gas-phase reaction Ir(acac) + H2O → IrH(acac)(OH), acac: acetylacetonate by ωB97M-V//ωB97X-D3(BJ) (remark: this method missed its lab check on transition metals' reaction enthalpies) => ΔrH(298 K) -177.9 kJ mol⁻¹, reaction Gibbs energy ΔrG at 100 °C and 1 bar -124.4 kJ mol⁻¹, reaction Gibbs energy ΔrG at 200 °C and 1 bar -109.6 kJ mol⁻¹, reaction Gibbs energy ΔrG at 300 °C and 1 bar -95.0 kJ mol⁻¹, reaction Gibbs energy ΔrG at 400 °C and 1 bar -80.6 kJ mol⁻¹
otherwise H-covered Si(001)-2×1, reaction AsH2C(CH3)3(g) → AsHC(CH3)3* + H* (dissociative adsorption; AsHC(CH3)3 goes to the Si atom and H to the Ge atom) at the two atoms of one dimer (bare Si and bare Ge), 2.36 nm² cell by r2SCAN+rVV10 => zero-point vibrational contribution to the activation energy out of the adsorbed precursor state -0.08 eV, ZPE correction to the transition state energy, referenced to the separated reactants -0.04 eV, ΔE_ZPE of adsorption, prior to reaction 0.03 eV, zero-point vibrational contribution to the energy of reaction, with the separated reactants as the zero of energy and the product as the final state 0.02 eV
gas-phase dissociative ionization e⁻ + MoMeF3 → MoMeF2 + F⁺ + 2 e⁻ by PBE0-D3(BJ)//ωB97X-D3(BJ) (remark: not checked against measurements) => thermodynamic threshold (T = 0 K) 22.40 eV
zinc-blende GaAs [F-43m], C on As's site next to a vacancy of As, charge +2, atom: Ga with 1 C at 1.98 Å and 2 As at 2.46 Å, 2.0 Å from the defect by HSE06 ΔSCF on r2SCAN geometries (remark: such values missed their lab check, which had only other elements; one k-point can split like atoms by about 0.3 eV) => Ga 2p core-level shift relative to the perfect crystal 0.91 eV
α-cristobalite SiO2(101) surface with 4.9 single silanol groups per nm², O atom (in C4H10AlO4; bonded to C and Al; accepting an H bond from O) of the adsorbed product of the step O-AlMe(OiPr)* + O3 → O-Al(OiPr)(CH2-OOOH)* (earlier: AlMe2(OiPr) monomer binds at O-H and loses Me as CH4), coverage 0.61 per nm² by PBEsol ΔSCF on r2SCAN+rVV10 geometries (remark: its lab check passed, but had no case like this; the product may have lower forms) => O 1s core-electron binding energy (CEBE) from the adsorbate-free substrate's vacuum level on a scale anchored to one measured line 537.02 eV, ΔBE(O 1s) vs. the substrate peak -0.92 eV
α-aluminum(III) oxide [R-3c], hydrogen-germanium pair (H_i–Ge_Al), charge +1, spin 1/2, about C1 symmetry, nucleus: O with 3 Al at 1.85 to 1.96 Å and 1 Ge at 2.14 Å, 2.14 Å from the atom with the most spin by DD-PBE0 on HSE06 geometries (remark: this charge is never the stable one) => a_iso(¹⁷O) -71.6 MHz, anisotropic part b of the ¹⁷O hyperfine interaction (A∥ = a_iso + 2b) -14.1 MHz, nuclear quadrupole coupling constant of ¹⁷O 2.35 MHz, spin density integrated over the atom's Voronoi cell 0.084 electrons
baddeleyite (zirconium(IV) oxide), arsenic interstitial (As_i), with the pure elements as reservoirs by HSE06 (remark: a lower state may be missing; an unsure finite-size correction; not checked against measurements) => defect formation energy at the valence band maximum (q = +5) -7.28 eV
tetragonal (P42/nmc) Hf0.5Zr0.5O2 with Y on 12.5% of the cation sites and W on 6.25% of the cation sites, stress-free, one quasi-random Hf13Zr13Y4W2O64 cell by r²SCAN (remark: not checked against measurements; the tetragonal cell is distorted, and is tetragonal only on average) => pseudocubic short-axis length 5.084 Å, intermediate pseudocubic lattice parameter 5.148 Å, maximum pseudocubic lattice parameter 5.307 Å
wurtzite AlN with 16.7% Zn and 16.7% Si on the cation sublattice, (0001) film at +3% biaxial strain, one quasi-random Al32Zn8Si8N48 cell by LDA (remark: the same calculation in r2SCAN+rVV10 missed its lab check) => squared thickness-mode coupling factor k_t² 11.6 %
Hacac* on Ru(10-15), Hacac: acetylacetone (enol) by RPBE//rev-vdW-DF2 (remark: the same calculation in rev-vdW-DF2 missed its lab check on binding energies) => adsorption free energy in the harmonic approximation at 200 °C and 10 Pa 0.62 eV, adsorption free energy in the harmonic approximation at 300 °C and 10 Pa 0.92 eV, adsorption free energy in the harmonic approximation at 400 °C and 10 Pa 1.20 eV
clean wz-ZnO(10-10) surface, surface Zn atom (bonded to 2 O, and to 2 Cl of the adsorbate; 0.2 Å above the adsorbate-free surface's top heavy atom) beside the adsorbed product of the step MoO2Cl* → MoO2* + Cl* (earlier: MoO2Cl2 dissociates at its bond to Cl), coverage 0.75 per nm² by PBEsol ΔSCF on r2SCAN+rVV10 geometries (remark: its lab check passed, but had no case like this; the product may have lower forms) => ΔBE(Zn 2p3/2) vs. the substrate peak 0.98 eV
Be-substituted m-phase Hf0.5Zr0.5O2 (P21/c) with a Be cation fraction of 3.12% and a compensating O-vacancy fraction of 1.56%, clamped to the polar phase's (001) plane at 0% biaxial strain, in its own lowest orientation, one quasi-random Zr16Hf15BeO63 cell by r2SCAN+rVV10 => average effective coordination number of Be 3.0, average bond length of Be 1.569 Å, average effective coordination number of Hf 6.6, average bond length of Hf 2.123 Å, average effective coordination number of Zr 6.6, average bond length of Zr 2.136 Å
CH3CH2CH2 adsorbed on Si-terminated TiSi(210) (axes b < c < a) by optB88-vdW//rev-vdW-DF2 (remark: the same calculation in rev-vdW-DF2 missed its lab check) => formation energy w.r.t. CH4(g) + H2(g) 1.59 eV
a shorted capacitor of tetragonal (P4mm) KNbO3 (001) between MoO2-ended SrMoO3(001) electrodes, 17 cation planes thick, ending in KO, cubic perovskite SrMoO3 strained to fit the film, abrupt single-domain model, at the interface that the polarization points away from by r2SCAN+rVV10 (remark: not checked against measurements) => number of contacts per unit area between film O and electrode Mo atoms 6.3 per nm², minimum d(O–Mo) across the interface (film O, electrode Mo) 1.88 Å, average O(film)–Mo(electrode) contact distance 1.88 Å, number of contacts per unit area between film K and electrode O atoms 25.4 per nm², minimum d(K–O) across the interface (film K, electrode O) 2.89 Å, average K(film)–O(electrode) contact distance 2.89 Å
gas-phase dissociative ionization e⁻ + SiCpCl → SiCp + Cl⁺ + 2 e⁻ by r2SCAN-D4//ωB97X-D3(BJ) (remark: not checked against measurements) => thermodynamic threshold (T = 0 K) 17.49 eV
SiCl3N(CH3)2(ads) on the mixed Mo–Si termination of tetragonal MoSi2(110) by detailed balance with unit sticking on r2SCAN+rVV10//rev-vdW-DF2 (remark: the same calculation in rev-vdW-DF2 missed its lab check on binding energies) => log10 k_des (s⁻¹) at 200 °C 2.6, log10 k_des (s⁻¹) at 300 °C 5.3, log10 k_des (s⁻¹) at 400 °C 7.2